With hybrid DFT (HSE06), we obtain for a Nb(Ti) center in CsNaTiO₃ (Cmcm) (remark: further charges may be stable) a transition level above valence band (+1/0) of 4.04 eV and a transition level below conduction band (+1/0) of 1.12 eV.
With r2SCAN+rVV10 with HSE06 band edges, we obtain for a Cl(Se) center in InSbSe (Cm) (site 2a: 0.89 0 0.22) a zero phonon line (hole capture at charge -1) of 1.05 eV, a relaxation energy (hole capture at charge -1) of 0.52 eV, a mean phonon energy (hole capture at charge -1) of 11 meV, a lower bound on the Huang Rhys factor (hole capture at charge -1) of 48.3, a classical barrier to nonradiative capture (hole capture at charge -1) of 0.13 eV and an emission peak if radiative (hole capture at charge -1) of 0.52 eV.